Relaxed structures from a DFT study of the ligand transfer F* + SiH2Cl2 → Cl* + SiH2FCl, which hands Cl to a top Li atom (originally bonded to 5 F) on LiF(100)

They can include metastable forms and reference structures, such as a clean host or a free molecule. Learned potentials proposed many of the starting structures, and made any amorphous part.

A slab (Cl2F75H2Li75Si), relaxed in r2SCAN+rVV10 with the first 60 atoms held:
155
Lattice="11.5842 0 0 -5.4514 10.2214 0 0 0 25" pbc="T T F"
F 0 0 6
F 2.726 0.682 6
F 5.452 1.363 6
F 8.177 2.044 6
F -0.681 2.726 6
F 2.045 3.407 6
F 4.77 4.088 6
F 7.496 4.77 6
F -1.363 5.451 6
F 1.363 6.133 6
F 4.089 6.814 6
F 6.814 7.496 6
F -2.044 8.177 6
F 0.682 8.859 6
F 3.407 9.54 6
Li 7.155 0.34 6.057
Li 9.881 1.022 6.057
Li 1.022 1.703 6.057
Li 3.748 2.385 6.057
Li 6.473 3.066 6.057
Li 9.199 3.748 6.058
Li 0.341 4.429 6.057
Li 3.066 5.111 6.057
Li 5.792 5.792 6.057
Li -3.066 6.473 6.057
Li -0.341 7.155 6.058
Li 2.385 7.836 6.057
Li 5.111 8.518 6.057
Li -3.748 9.199 6.057
Li -1.022 9.881 6.058
Li 0 0 7.998
F 7.155 0.341 8.009
Li 2.725 0.681 7.998
F 9.881 1.022 8.008
Li 5.451 1.363 7.999
F 1.023 1.704 8.008
Li 8.177 2.044 7.998
F 3.748 2.385 8.009
Li -0.682 2.725 7.998
F 6.474 3.067 8.008
Li 2.044 3.407 7.998
F 9.2 3.748 8.008
Li 4.77 4.088 7.998
F 0.341 4.429 8.008
Li 7.495 4.77 7.998
F 3.067 5.111 8.009
Li -1.363 5.451 7.998
F 5.793 5.792 8.008
Li 1.363 6.133 7.998
F -3.066 6.474 8.008
Li 4.088 6.814 7.998
F -0.34 7.155 8.008
Li 6.814 7.495 7.998
F 2.385 7.837 8.009
Li -2.045 8.177 7.998
F 5.111 8.518 8.008
Li 0.681 8.858 7.998
F -3.747 9.199 8.008
Li 3.407 9.54 7.998
F -1.022 9.881 8.008
F 0 0 9.994
Li 7.155 0.34 9.993
F 2.727 0.682 9.993
Li 9.881 1.022 9.993
F 5.452 1.363 9.994
Li 1.023 1.703 9.993
F 8.177 2.044 9.994
Li 3.748 2.385 9.993
F -0.682 2.726 9.994
Li 6.473 3.067 9.992
F 2.044 3.408 9.994
Li 9.199 3.748 9.993
F 4.771 4.089 9.994
Li 0.341 4.43 9.994
F 7.496 4.77 9.995
Li 3.066 5.111 9.995
F -1.363 5.451 9.995
Li 5.792 5.793 9.995
F 1.363 6.133 9.995
Li -3.067 6.474 9.994
F 4.09 6.814 9.995
Li -0.34 7.155 9.994
F 6.815 7.495 9.995
Li 2.386 7.836 9.995
F -2.044 8.176 9.994
Li 5.111 8.517 9.994
F 0.682 8.859 9.994
Li -3.747 9.199 9.994
F 3.407 9.54 9.994
Li -1.022 9.88 9.993
Li 0.001 -0.001 11.989
F 7.156 0.342 11.979
Li 2.725 0.682 11.989
F 9.881 1.024 11.978
Li 5.448 1.358 11.984
F 1.022 1.705 11.978
Li 8.18 2.041 11.985
F 3.749 2.385 11.978
Li -0.677 2.725 11.988
F 6.476 3.066 11.976
Li 2.045 3.408 11.99
F 9.197 3.749 11.981
Li 4.767 4.094 11.991
F 0.34 4.43 11.98
Li 7.491 4.773 11.99
F 3.066 5.112 11.981
Li -1.362 5.453 11.989
F 5.795 5.789 11.988
Li 1.364 6.134 11.991
F -3.067 6.469 11.983
Li 4.091 6.813 11.995
F -0.341 7.154 11.98
Li 6.812 7.495 11.992
F 2.385 7.837 11.979
Li -2.045 8.178 11.989
F 5.109 8.52 11.977
Li 0.682 8.857 11.99
F -3.745 9.201 11.976
Li 3.408 9.538 11.989
F -1.022 9.88 11.978
Li 7.157 0.334 13.93
Li 9.884 1.02 13.929
Li 1.024 1.703 13.932
Li 3.745 2.385 13.931
Li 6.457 3.047 13.899
Li 9.218 3.742 13.917
Li 0.346 4.431 13.933
Li 3.068 5.111 13.937
Li -3.063 6.488 13.934
Li -0.339 7.157 13.933
Li 2.386 7.835 13.934
Li 5.112 8.521 13.93
Li -3.75 9.202 13.929
Li -1.023 9.879 13.931
F 0 0.003 13.986
F 2.726 0.682 13.987
F 5.452 1.36 13.983
F 8.182 2.046 13.993
F -0.68 2.726 13.988
F 2.044 3.407 13.989
F 4.769 4.084 13.985
F 7.495 4.755 14.017
F -1.367 5.451 13.993
Li 5.781 5.807 13.972
F 1.362 6.133 13.989
F 4.085 6.819 13.988
F 6.819 7.507 13.967
F -2.042 8.178 13.988
F 0.682 8.858 13.988
F 3.408 9.542 13.988
H 6.558 3.089 16.12
H 8.686 4.332 16.398
Cl 6.262 5.876 16.798
Si 7.306 4.115 16.861
Cl 7.406 3.49 18.804

A slab (Cl2F75H2Li75Si), relaxed in r2SCAN+rVV10 with the first 60 atoms held:
155
Lattice="11.5842 0 0 -5.4514 10.2214 0 0 0 25" pbc="T T F"
F 0 0 6
F 2.726 0.682 6
F 5.452 1.363 6
F 8.177 2.044 6
F -0.681 2.726 6
F 2.045 3.407 6
F 4.77 4.088 6
F 7.496 4.77 6
F -1.363 5.451 6
F 1.363 6.133 6
F 4.089 6.814 6
F 6.814 7.496 6
F -2.044 8.177 6
F 0.682 8.859 6
F 3.407 9.54 6
Li 7.155 0.34 6.057
Li 9.881 1.022 6.057
Li 1.022 1.703 6.057
Li 3.748 2.385 6.057
Li 6.473 3.066 6.057
Li 9.199 3.748 6.058
Li 0.341 4.429 6.057
Li 3.066 5.111 6.057
Li 5.792 5.792 6.057
Li -3.066 6.473 6.057
Li -0.341 7.155 6.058
Li 2.385 7.836 6.057
Li 5.111 8.518 6.057
Li -3.748 9.199 6.057
Li -1.022 9.881 6.058
Li 0 0 7.998
F 7.155 0.341 8.009
Li 2.725 0.681 7.998
F 9.881 1.022 8.008
Li 5.451 1.363 7.999
F 1.023 1.704 8.008
Li 8.177 2.044 7.998
F 3.748 2.385 8.009
Li -0.682 2.725 7.998
F 6.474 3.067 8.008
Li 2.044 3.407 7.998
F 9.2 3.748 8.008
Li 4.77 4.088 7.998
F 0.341 4.429 8.008
Li 7.495 4.77 7.998
F 3.067 5.111 8.009
Li -1.363 5.451 7.998
F 5.793 5.792 8.008
Li 1.363 6.133 7.998
F -3.066 6.474 8.008
Li 4.088 6.814 7.998
F -0.34 7.155 8.008
Li 6.814 7.495 7.998
F 2.385 7.837 8.009
Li -2.045 8.177 7.998
F 5.111 8.518 8.008
Li 0.681 8.858 7.998
F -3.747 9.199 8.008
Li 3.407 9.54 7.998
F -1.022 9.881 8.008
F 0 0 9.994
Li 7.155 0.34 9.993
F 2.727 0.682 9.993
Li 9.881 1.022 9.993
F 5.452 1.363 9.994
Li 1.023 1.703 9.993
F 8.177 2.044 9.994
Li 3.748 2.386 9.993
F -0.682 2.726 9.994
Li 6.473 3.067 9.992
F 2.044 3.408 9.994
Li 9.199 3.748 9.993
F 4.771 4.089 9.994
Li 0.342 4.43 9.994
F 7.496 4.77 9.995
Li 3.066 5.111 9.995
F -1.363 5.451 9.995
Li 5.792 5.793 9.995
F 1.363 6.133 9.995
Li -3.067 6.474 9.994
F 4.09 6.814 9.995
Li -0.34 7.155 9.994
F 6.815 7.495 9.995
Li 2.386 7.836 9.995
F -2.044 8.176 9.994
Li 5.111 8.517 9.994
F 0.681 8.859 9.995
Li -3.747 9.199 9.994
F 3.407 9.54 9.994
Li -1.023 9.88 9.993
Li 0.001 -0.001 11.988
F 7.156 0.342 11.979
Li 2.725 0.682 11.989
F 9.881 1.024 11.979
Li 5.448 1.358 11.984
F 1.022 1.705 11.978
Li 8.18 2.041 11.985
F 3.749 2.385 11.978
Li -0.677 2.725 11.988
F 6.476 3.066 11.976
Li 2.045 3.408 11.99
F 9.197 3.749 11.981
Li 4.767 4.094 11.991
F 0.34 4.43 11.98
Li 7.491 4.773 11.99
F 3.066 5.112 11.981
Li -1.362 5.453 11.989
F 5.795 5.789 11.988
Li 1.364 6.134 11.991
F -3.066 6.469 11.983
Li 4.091 6.813 11.995
F -0.341 7.154 11.98
Li 6.813 7.495 11.992
F 2.385 7.837 11.979
Li -2.045 8.178 11.989
F 5.109 8.52 11.977
Li 0.682 8.857 11.99
F -3.745 9.202 11.976
Li 3.408 9.538 11.989
F -1.022 9.88 11.978
Li 7.157 0.334 13.93
Li 9.884 1.019 13.929
Li 1.024 1.704 13.932
Li 3.745 2.386 13.931
Li 6.457 3.047 13.899
Li 9.218 3.742 13.917
Li 0.346 4.431 13.933
Li 3.068 5.111 13.937
Li -3.064 6.488 13.934
Li -0.339 7.157 13.933
Li 2.386 7.835 13.934
Li 5.112 8.521 13.93
Li -3.749 9.202 13.929
Li -1.023 9.879 13.931
F 0 0.003 13.986
F 2.726 0.682 13.987
F 5.452 1.36 13.983
F 8.182 2.046 13.993
F -0.68 2.726 13.988
F 2.044 3.407 13.989
F 4.769 4.084 13.986
F 7.495 4.755 14.017
F -1.367 5.451 13.993
Li 5.781 5.806 13.972
F 1.362 6.133 13.989
F 4.086 6.819 13.989
F 6.819 7.506 13.967
F -2.042 8.178 13.988
F 0.682 8.859 13.988
F 3.408 9.542 13.988
H 6.554 3.088 16.118
H 8.691 4.318 16.392
Cl 6.279 5.877 16.802
Si 7.311 4.109 16.859
Cl 7.413 3.479 18.801

A slab (Cl2F75H2Li75Si), relaxed in r2SCAN+rVV10 with the first 60 atoms held:
155
Lattice="11.5842 0 0 -5.4514 10.2214 0 0 0 25" pbc="T T F"
F 0 0 6
F 2.726 0.682 6
F 5.452 1.363 6
F 8.177 2.044 6
F -0.681 2.726 6
F 2.045 3.407 6
F 4.77 4.088 6
F 7.496 4.77 6
F -1.363 5.451 6
F 1.363 6.133 6
F 4.089 6.814 6
F 6.814 7.496 6
F -2.044 8.177 6
F 0.682 8.859 6
F 3.407 9.54 6
Li 7.155 0.34 6.057
Li 9.881 1.022 6.057
Li 1.022 1.703 6.057
Li 3.748 2.385 6.057
Li 6.473 3.066 6.057
Li 9.199 3.748 6.058
Li 0.341 4.429 6.057
Li 3.066 5.111 6.057
Li 5.792 5.792 6.057
Li -3.066 6.473 6.057
Li -0.341 7.155 6.058
Li 2.385 7.836 6.057
Li 5.111 8.518 6.057
Li -3.748 9.199 6.057
Li -1.022 9.881 6.058
Li 0 0 7.998
F 7.155 0.341 8.009
Li 2.725 0.681 7.998
F 9.881 1.022 8.008
Li 5.451 1.363 7.999
F 1.023 1.704 8.008
Li 8.177 2.044 7.998
F 3.748 2.385 8.009
Li -0.682 2.725 7.998
F 6.474 3.067 8.008
Li 2.044 3.407 7.998
F 9.2 3.748 8.008
Li 4.77 4.088 7.998
F 0.341 4.429 8.008
Li 7.495 4.77 7.998
F 3.067 5.111 8.009
Li -1.363 5.451 7.998
F 5.793 5.792 8.008
Li 1.363 6.133 7.998
F -3.066 6.474 8.008
Li 4.088 6.814 7.998
F -0.34 7.155 8.008
Li 6.814 7.495 7.998
F 2.385 7.837 8.009
Li -2.045 8.177 7.998
F 5.111 8.518 8.008
Li 0.681 8.858 7.998
F -3.747 9.199 8.008
Li 3.407 9.54 7.998
F -1.022 9.881 8.008
F 0 0 9.993
Li 7.154 0.341 9.992
F 2.726 0.682 9.993
Li 9.882 1.023 9.992
F 5.452 1.363 9.994
Li 1.022 1.704 9.994
F 8.177 2.044 9.994
Li 3.748 2.385 9.994
F -0.682 2.726 9.994
Li 6.473 3.067 9.995
F 2.044 3.407 9.994
Li 9.199 3.749 9.995
F 4.771 4.088 9.994
Li 0.341 4.429 9.994
F 7.496 4.769 9.994
Li 3.066 5.111 9.995
F -1.363 5.45 9.994
Li 5.792 5.793 9.994
F 1.363 6.133 9.993
Li -3.067 6.474 9.994
F 4.088 6.815 9.993
Li -0.341 7.154 9.993
F 6.814 7.496 9.992
Li 2.385 7.836 9.993
F -2.044 8.178 9.992
Li 5.111 8.517 9.992
F 0.681 8.858 9.993
Li -3.746 9.2 9.993
F 3.407 9.54 9.993
Li -1.022 9.881 9.995
F 7.156 0.34 11.976
Li 2.727 0.683 11.991
F 9.88 1.021 11.976
Li 5.449 1.366 11.992
F 1.022 1.704 11.979
Li 8.176 2.047 11.985
F 3.748 2.386 11.98
Li -0.681 2.731 11.991
F 6.476 3.063 11.985
Li 2.044 3.407 11.99
F 9.199 3.744 11.984
Li 4.769 4.09 11.992
F 0.34 4.429 11.979
Li 7.495 4.77 11.99
F 3.066 5.111 11.979
Li -1.364 5.451 11.991
F 5.79 5.794 11.975
Li 1.362 6.133 11.991
F -3.065 6.476 11.975
Li 4.089 6.812 11.99
F -0.34 7.155 11.978
Li 6.815 7.494 11.991
F 2.385 7.837 11.978
Li -2.045 8.177 11.989
F 5.11 8.519 11.978
Li 0.679 8.854 11.985
F -3.747 9.2 11.977
Li 3.409 9.536 11.985
F -1.021 9.882 11.978
Li -5.447 10.218 11.985
Li 7.138 0.321 13.905
Li 9.904 1.017 13.906
Li 1.028 1.705 13.933
Li 3.749 2.387 13.935
Li 0.342 4.431 13.935
Li 3.067 5.109 13.935
Li 5.793 5.794 13.932
Li -3.064 6.475 13.931
Li -0.343 7.156 13.934
Li 2.385 7.829 13.933
Li 5.113 8.515 13.932
Li -3.748 9.199 13.932
Li -1.028 9.88 13.933
F 0.002 0 13.985
F 2.726 0.682 13.987
F 5.453 1.363 13.989
F 8.181 2.027 14.007
F -0.683 2.726 13.989
Li 6.467 3.08 13.951
F 2.044 3.407 13.988
Li 9.199 3.764 13.951
F 4.769 4.09 13.989
F 7.494 4.779 13.965
F -1.364 5.454 13.989
F 1.363 6.133 13.988
F 4.088 6.815 13.987
F 6.813 7.499 13.985
F -2.044 8.179 13.986
F 0.681 8.857 13.985
F 3.408 9.538 13.995
H 7.261 0.571 16.161
H 9.672 1.183 16.164
Si 8.353 1.321 16.799
Cl 7.85 3.301 16.894
Cl 8.536 0.59 18.701
